DFT results

Task: estimate the DFT-PBEsol result for BaBiAsO6 in P312 (remark: doubtful).
Answer: directionally averaged hole effective mass (harmonic mean) 4.934 m_e

Task: estimate the r²SCAN+D3(BJ) result for HfSeH2 in R-3m (remark: without LO-TO splitting).
Answer: highest-frequency Γ mode without LO–TO splitting 1353 cm⁻¹